{"compound": "WMoN2", "space_group": "P-3m1", "system": "+1% biaxial strain in the (11-20) plane", "method": "PET-OMAD-S (machine-learned potential)", "atomic volume [Å^3/atom]": 10.0}